compound, symmetry, system, method, remark, result
the gas-phase dissociation Ni(CO)2(N2)⁻ → Ni(CO)2⁻ + N2, -, -, ωB97M-V//ωB97X-D3(BJ), not checked against measurements; the double hybrid and the other functionals disagree, dissociation energy at 0 K 0.62 eV
metathesis reaction Al(CH3)2Cl + BH3 → AlH(CH3)Cl + BH2CH3 in the gas phase, -, -, collision-limit rate theory on r2SCAN-D4//ωB97X-D3(BJ), "not checked against measurements; no saddle was found, and the real rate may be far lower; the pair may be trapped as a complex", "log10 of an upper bound on the rate constant in cm³ molecule⁻¹ s⁻¹ (100 °C, high-pressure limit) -9.2; log10 of an upper bound on the rate constant in cm³ molecule⁻¹ s⁻¹ (200 °C, high-pressure limit) -9.2; log10 of an upper bound on the rate constant in cm³ molecule⁻¹ s⁻¹ (300 °C, high-pressure limit) -9.1; log10 of an upper bound on the rate constant in cm³ molecule⁻¹ s⁻¹ (400 °C, high-pressure limit) -9.1"
gas-phase reaction PtCl2(PMe3)2 → PtCl(PMe3)2 + Cl, -, -, a collision-limit estimate on CCSD(T)//PBE0-D3(BJ), not checked against measurements, log10 of an upper bound on the high-pressure rate constant in s⁻¹ (200 °C) -24.4; log10 of an upper bound on the high-pressure rate constant in s⁻¹ (300 °C) -17.0; log10 of an upper bound on the high-pressure rate constant in s⁻¹ (400 °C) -11.9
wurtzite AlN, P63mc, "interstitial P, charge -1, no free-carrier scattering, 1e20 defects/cm³, averaged over directions", PBEsol (partly with r2SCAN force constants) + T-matrix and Boltzmann transport, the same calculation in r2SCAN missed its lab check on dopants that give free carriers; the defect's scattering is probably a little low, reduction of the lattice thermal conductivity at 300 K 74 %; added thermal resistivity at 300 K 9.1 m K/kW